First-principles data

Calculations on a C atom (bonded to 2 H, N and C; one of 4 alike) of intact adsorbed Hf(NEtMe)4 on bare NiSi(010), in the setting Pnma, whose b is the shortest axis (coverage 0.44 per nm²) with PBEsol ΔSCF on r2SCAN+rVV10 geometries (remark: not checked against measurements; the thin slab distorts; the surface is metastable, as it has a lower form; the hole is probably overscreened in this small cell; a charge-transfer final state, so the main line may lie higher) yield a core-level C 1s binding-energy shift (relative to C bonded to 2 H, N and C in gaseous Hf(NEtMe)4, after adding the adsorbate-free surface's work function) of 0.28 eV.

With PBEsol ΔSCF on r2SCAN+rVV10 geometries, we obtain for a C atom (in C9H17N2O3Ti; bonded to H, O and 2 C; one of 2 alike) of the adsorbed product of the step O-Ti(C5H5)(NMe2)2* + O3 → O-Ti(NMe2)2(C5H5O3)* (earlier: TiCp(NMe2)3 binds at O-H and loses NMe2 as HNMe2) on hydroxylated α-cristobalite SiO₂(101) (single silanols, 4.9 OH/nm²) (coverage 0.61 per nm²) (remark: not checked against measurements; the product may have lower forms) a core-level C 1s binding-energy shift (relative to C bonded to H, 2 C and Ti in gaseous TiCp(NMe2)3) of 2.18 eV.

Calculations on a C atom (in C2H5; bonded to 3 H and C) of the adsorbed product of the step Ge-H* + ZnEt2 → Ge-Et* + ZnHEt on dimerized Ge(100) (2×1) with a monolayer of H, one on each dimer atom (coverage 0.78 per nm²) with PBEsol ΔSCF on r2SCAN+rVV10 geometries (remark: not checked against measurements; the product may have lower forms) yield a C 1s binding energy shift vs. C bonded to 3 H and C in gas-phase DEZ of -1.13 eV.

Calculations on a C atom (bonded to 3 H and N; one of 8 alike) of intact adsorbed Zr(NMe2)4 on Cu(111) (clean surface) (coverage 0.67 per nm²) with PBEsol ΔSCF on r2SCAN+rVV10 geometries (remark: not checked against measurements) yield a core-level C 1s binding-energy shift (relative to C bonded to 3 H and N in gaseous Zr(NMe2)4, a mean over 8 such atoms, after adding the adsorbate-free surface's work function) of -0.48 eV.

Calculations on C on O's site next to Zr on Al's site in α-Al2O3 (space group R-3c) (charge -1, atom: C with 3 Al at 1.86 to 1.95 Å and 1 Zr at 1.96 Å, part of the defect) with PBEsol ΔSCF on r2SCAN geometries (remark: such values missed their lab check; less sure, as charge may have moved towards the hole) yield a C 1s XPS chemical shift vs. C on the Al site (q = +1) of -11.98 eV.

With PBEsol ΔSCF on r2SCAN+rVV10 geometries, we obtain for a C atom (bonded to 2 H, N and C) of intact adsorbed EtNH2 on unpassivated silicon (100) in the p(2×2) tilted-dimer structure (coverage 0.85 per nm²) (remark: not checked against measurements) a core-level C 1s binding-energy shift (relative to C bonded to 2 H, N and C in gaseous EtNH2) of 0.02 eV.

With r2SCAN ΔSCF on r2SCAN+rVV10 geometries, we obtain for a C atom (bonded to H, 2 C and N; one of 2 alike) of intact adsorbed SiH3(NiPr2) on clean AlN(10-10) (coverage 1.08 per nm²) (remark: not checked against measurements; at best metastable, as a reacted form is lower) a core-level C 1s binding-energy shift (relative to C bonded to H, N and 2 C in gaseous SiH3(NiPr2)) of 0.06 eV, an initial-state part of the C 1s shift (relative to C bonded to H, N and 2 C in gaseous SiH3(NiPr2)) of 1.29 eV and a final-state (screening) part of the C 1s shift (relative to C bonded to H, N and 2 C in gaseous SiH3(NiPr2)) of -1.23 eV.

With r2SCAN ΔSCF on r2SCAN+rVV10 geometries, we obtain for a C atom (bonded to H and 2 C; one of 3 alike) of intact adsorbed pyridine on hydroxylated anatase TiO₂ (001) facet with 4.7 singly coordinated OH groups per nm² (coverage 0.78 per nm²) (remark: not checked against measurements; the real surface's full reconstruction is left out) a C 1s core-level shift with respect to C with H and 2 C neighbors in free pyridine, mean over 3 such atoms of -0.16 eV, an initial-state part of the C 1s shift (relative to C bonded to H and 2 C in gaseous pyridine, a mean over 3 such atoms) of 1.01 eV and a final-state (screening) part of the C 1s shift (relative to C bonded to H and 2 C in gaseous pyridine, a mean over 3 such atoms) of -1.17 eV.